Calculations on Y4Ru7Ge6 (Im-3m) with r²SCAN yield a computed band gap of 0.0 eV.

With HSE, we obtain for Li<sub>6</sub>BrCl<sub>5</sub> (C2/m, monoclinic) a computed band gap of 7.2 eV.

With HSE, we obtain for MnSnSe<sub>3</sub> (P2<sub>1</sub>/m, monoclinic) a computed band gap of 0.0 eV.

With HSE, we obtain for SiH<sub>2</sub> (P2<sub>1</sub>/m, monoclinic) a computed band gap of 4.4 eV.